DFT results

Calculations on a neutral Ni self-interstitial (Ni(i)) in rhombohedral cobalt nickel silicide CoNiSi4 [R-3m] (calculated in a cell of 24 atoms) with LDA yield a density of states within about 0.4 eV of the Fermi level of 0.211 states/eV per atom.

Calculations on Se replacing S (Se(S)) (8-fold site) in tetragonal potassium copper sulfide KCu4S3 [P4/mmm] (sublattice concentration 1/12) with rSCAN (remark: doubtful) yield a density of states within about 0.4 eV of the Fermi level of 0.388 states/eV per atom.

Calculations on a neutral S-on-Ta antisite in a sheet of TaS2 (36-atom cell) with PBE yield a density of states within about 0.4 eV of the Fermi level of 0.487 states/eV per atom.

Calculations on a neutral V vacancy (15-fold site) in V5Si3 [P63/mcm] (32-atom cell) with PBE yield a density of states within about 0.4 eV of the Fermi level of 0.814 states/eV per atom.

With r²SCAN+D3(BJ), we obtain for substitutional I (I(Se)) in orthorhombic elemental selenium [Pbam] (12.5% I-doped) (remark: doubtful) a density of states within about 0.4 eV of the Fermi level of 0.330 states/eV per atom.

As measured, CoS2 (Pa-3) has an ordered moment of 0.882 μB (pyrite type, single crystal, for Co, 20 K, unpolarised neutron diffraction). Calculations on cubic cobalt disulphide [Pa-3] with PBEsol yield a density of states within about 0.4 eV of the Fermi level of 0.586 states/eV per atom, a spin polarisation near the Fermi level of 21.48 % and a largest spin moment on one atom of 0.684 μB.

Calculations on Pb replacing Ag (Pb(Ag)) (site 1 of 2) in orthorhombic silver antimonide Ag3Sb [Pmmn] (16.7% Pb-doped) with revPBE yield a density of states within about 0.4 eV of the Fermi level of 0.300 states/eV per atom.

Calculations on Ta replacing Nb (Ta(Nb)) (site 1 of 2) in hexagonal niobium vanadium nitride Nb2VN3 [P-6m2] (25% Ta-doped) with WC yield a density of states within about 0.4 eV of the Fermi level of 0.199 states/eV per atom.

With LDA, we obtain for triclinic titanium vanadium chromium carbide Ti4VCrC4 [P-1] a density of states within about 0.4 eV of the Fermi level of 0.550 states/eV per atom.

Calculations on trigonal CoNi3Ag4Cu8 intermetallic [P3m1] with LDA yield a density of states within about 0.4 eV of the Fermi level of 0.727 states/eV per atom, a spin polarisation near the Fermi level of -38.94 % and a largest spin moment on one atom of 1.590 μB.

Calculations on a neutral B interstitial in pyrite-type SiP2 [Pa-3] (24-atom cell) with SCAN yield a density of states within about 0.4 eV of the Fermi level of 0.088 states/eV per atom.

With rSCAN, we obtain for hexagonal tantalum niobium vanadium nitride Ta4NbVN6 [P-6] a density of states within about 0.4 eV of the Fermi level of 0.179 states/eV per atom.

With r2SCAN, we obtain for tetragonal NbW2Mo2 intermetallic [I4mm] a density of states within about 0.4 eV of the Fermi level of 0.409 states/eV per atom.

Calculations on AuCu5Sn6 [P-3m1] with r2SCAN yield a density of states within about 0.4 eV of the Fermi level of 0.325 states/eV per atom.

With revTPSS, we obtain for rhombohedral ordered Hf0.2Zr0.8N [R-3m] a density of states within about 0.4 eV of the Fermi level of 0.329 states/eV per atom.

Calculations on a neutral missing W atom (v(W)) in trigonal tantalum niobium tungsten phosphide TaNbWP3 [P3m1] (calculated in a cell of 24 atoms) with PBE yield a density of states within about 0.4 eV of the Fermi level of 0.381 states/eV per atom.

With PBEsol, we obtain for Sb replacing Mo (Sb(Mo)) in hexagonal molybdenum chromium nitride Mo2CrN3 [P-6m2] (12.5% Sb-doped) a density of states within about 0.4 eV of the Fermi level of 0.645 states/eV per atom.

With r²SCAN+rVV10, we obtain for neutral antisite Pd on the Au sublattice (Pd(Au)) in rhombohedral PdAu intermetallic [R-3m] (calculated in a cell of 32 atoms) (remark: doubtful) a density of states within about 0.4 eV of the Fermi level of 0.653 states/eV per atom.

With LDA, we obtain for a neutral C vacancy (site 5 of 5) in MoSi4C5 [P3m1] (40-atom cell) (remark: doubtful: the average over energy may be far from the value at the Fermi level itself, and can even change the other way) a density of states within about 0.4 eV of the Fermi level of 0.262 states/eV per atom.

Calculations on P replacing S (P(S)) in 1T-PtSSe (sublattice concentration 1/9) with PBE+D3(BJ) yield a density of states within about 0.4 eV of the Fermi level of 0.204 states/eV per atom.

With PBE, we obtain for a neutral N interstitial in Ag2Al5 [R-3m] (28-atom cell) a density of states within about 0.4 eV of the Fermi level of 0.337 states/eV per atom.

Calculations on Hg replacing Zn (Hg(Zn)) in monoclinic Zn2Al5 intermetallic [C2/m] (sublattice concentration 1/10) with LDA yield a density of states within about 0.4 eV of the Fermi level of 0.354 states/eV per atom.

Calculations on orthorhombic thorium platinum silicide ThPt2Si2 [Immm] (with -1.2% equibiaxial strain applied parallel to (100)) with r2SCAN yield a density of states within about 0.4 eV of the Fermi level of 0.471 states/eV per atom.

With PBE+D3(BJ), we obtain for monoclinic ordered NbWS0.5Se3.5 [Pm] a density of states within about 0.4 eV of the Fermi level of 0.394 states/eV per atom.